- TaNbAsP (Imm2): DFT-LDA calculated band gap 0.0 eV